monoclinic LiNa₃O₆Pu₂ (space group C2/m) by DFT (r2SCAN) => electron mass (at 6° from a) 3.6 m_e, electron mass (at 6° from the normal to the ab plane) 34 m_e
monoclinic HgO₄Y₂ (space group C2/m) by DFT (r2SCAN) => electron mass (at 14° from a) 0.82 m_e, electron mass (along b) 1.4 m_e, electron mass (at 14° from the normal to the ab plane) 4.1 m_e